According to r2SCAN, Ni2PtRh in P4/mmm has a bulk modulus of 231 GPa.
According to r2SCAN+U, CsF12Rb3V4 in P63/mmc has a bulk modulus of 37 GPa.